DFT results

Formula; Space group; Functional; Debye mean of the sound speeds [km/s]; Highest sound speed in any direction [km/s]; Lowest sound speed in any direction [km/s]; Acoustic impedance of a polycrystal [MRayl]; Least lattice thermal conductivity at 300 K by Cahill's model [W/(m K)]
Li2BaMgP2O8; P-3; r2SCAN; 4.37; 7.17; 3.71; 26.4; 1.32
Be2MgTe3; Cmc21; r2SCAN; 2.72; 4.64; 2.25; 19.8; 0.56